First-principles data

We ran DFT (r2SCAN) on AgGaSnS4 in I-4 and found that its net spin moment is 0.00 Bohr magnetons per atom. We ran r2SCAN+D4 on Ta2BSe2 in R-3m, No. 166 and found that its product of bulk resistivity and mean free path along the least favourable axis is 24.3 10⁻¹⁶ Ω m² and its in-plane averaged ωp is 2.88 eV. When Ra2PbF6 in I4/mmm, No. 139 is calculated with r2SCAN, of the electrons alone, at long wavelengths, the optical birefringence is 0.016 and the index of refraction (n) is 1.606. We ran DFT-PBEsol on Li2MgZn in F-43m and found that its ΔEf is -0.11 eV per atom. When Cu3VSe4 in P-43m, No. 215 is calculated with phonons at Γ and the response to a field (r2SCAN), the total (electronic + ionic) dielectric constant passed to AMSET is 8.2 and the effective polar optical phonon energy ħω_po is 23 meV. We ran DFT (r2SCAN) on LiSc2CoC4 in Immm, No. 71 and found that its ΔEf is -0.27 eV per atom. We ran r2SCAN+rVV10 on KTiPSe5 in C2/m, No. 12 and found that its theoretical Kane parameter Ep for the transition across the lowest direct bandgap is 0.10 eV. We ran r2SCAN+rVV10 on Ge7SiAs8Se8 in Fdd2, No. 43 and found that its lowest optical phonon frequency at Γ is 26 cm-1 and its top of the phonon spectrum at Γ with the LO–TO correction applied is 436 cm-1. We ran r2SCAN+rVV10 on Pd5TlSe in P4/mmm and found that its volume per atom is 16.6 Å³/atom. We ran r2SCAN+rVV10 on PbBI5 in P4/n, No. 85 and found that its average electron effective mass is 0.31 mₑ. We ran PET-MAD, harmonic (on a structure that the potential relaxed and DFT didn't) on Li2AuN3 in P-6m2, No. 187 and found that its lowest Γ-point optical phonon frequency from a machine-learned potential (negative if imaginary) is -13 cm-1, its highest zone-centre mode wavenumber from an ML force field neglecting LO/TO splitting is 1987 cm-1, its lowest cell-doubling zone-boundary phonon frequency (MLIP, imaginary modes shown as negative) is -16 cm-1, its largest imaginary phonon frequency from a machine-learning potential (given as negative, 0 if none) is -16 cm-1 and its MLIP maximum phonon frequency is 1987 cm-1. When La2AcNpO8 in C2/c, No. 15 is calculated with DFT (r2SCAN), the volume per atom is 15.2 Å³/atom. We ran PBEsol, Reuss's bound at 300 K on Hf2Zr3Ir3H in P63/mcm, No. 193 and found that its Reuss-averaged bulk modulus at 300 K (PBEsol) is 169.8 GPa. We ran linear response in PBEsol on NaPtGa2 in Fm-3m and found that its dimensionless e-ph coupling constant is 0.47. We ran r2SCAN+rVV10 on In3SbSe2 in P3m1, No. 156 and found that its net spin moment is 0.00 Bohr magnetons per atom. When KGdS4 in P4/nbm, No. 125 is calculated with DFT (LDA), the attenuation length at a wavelength of 30.4 nm from time-dependent DFT is 40.8 nm, the attenuation length at a wavelength of 58.4 nm from time-dependent DFT is 15.0 nm, the 30.4 nm reflectivity calculated with time-dependent DFT is 0.64 %, the 58.4 nm reflectivity calculated with time-dependent DFT is 6.0 % and the optical penetration depth at 30.4 nm divided by that at 58.4 nm is 2.7.